ScFeGa₃ in Pm3̄m was studied in r2SCAN, where its average Bader volume of Sc equals 11.1 Å^3, its average Bader volume of Fe equals 14.1 Å^3 and its average Bader volume of Ga equals 17.5 Å^3.